DFT results

With DFT-HSE06, we obtain for Pb5S2Se2Te [R3m] (+2% uniaxial strain along [0001]) a theoretical energy gap of 0.84 eV.
Calculations on Cs3Br2Cl [Cmcm, No. 63] with DSH yield a theoretical energy gap of 7.70 eV.